Computed values

Within DFT (PBE), rocksalt ScN (001) (thickness t = 11.2 Å) is found to have an ionization energy of 3.6 eV.
tetragonal FeRuZnGe (iron ruthenium zinc germanide) (I4/mmm) was studied in DFT (PBEsol) (remark: doubtful: it includes the strain energy of another functional's geometry), where its energy of mixing from Ru2ZnGe and Fe2ZnGe in the P4/mmm structure equals 10.69 meV/atom.